With HSE06 hybrid DFT, we obtain for Ti$_{2}$YO$_{5}$F (Pnma) a calculated least direct gap of 4.69 eV, a density of 4.61 g/cm³ and an energy above competing phases of 15 meV/atom.
With r2SCAN+rVV10, we obtain for In$_{15}$MnTe$_{7}$Se$_{16}$I (Cm) (remark: the magnetic order is undecided) a magnetic moment of 0.12 μB/atom.
Calculations on SnInZnCu$_{3}$O$_{6}$ (C2) with HSEsol yield a calculated least direct gap of 1.93 eV, a calculated band gap with spin-orbit coupling of 1.92 eV, a density of 6.48 g/cm³ and an energy above competing phases of 9 meV/atom.
Calculations on Zn$_{5}$O$_{4}$F$_{2}$ (Pnnm) with r2SCAN meta-GGA (remark: no self-trapped carrier was found) yield a hole self-trapping energy of 0.00 eV.
Calculations on the (001) surface of Ta$_{11}$Li$_{7}$N$_{16}$ (P2/m) (slab: large) with the study of adsorption in BEEF-vdW (on RPBE's structures) yield a spread of the adsorption energy of H over BEEF-vdW's ensemble of 0.18 eV.
Calculations on the (0001) surface of VAlO$_{3}$ (R$\bar{3}$) with r2SCAN meta-GGA yield a surface energy of 1.71 J/m2.
With r2SCAN meta-GGA, we obtain for Ti$_{3}$Se$_{2}$S$_{2}$ (C2/m) a bulk modulus of 68 GPa.
With RPBE, we obtain for the (111) surface of CoCeC$_{2}$ (Amm2) an adsorption energy of C by RPBE of 2.32 eV, an adsorption energy of CH3 by RPBE of -0.03 eV and an adsorption energy of C less that of CH3 by RPBE of 2.35 eV.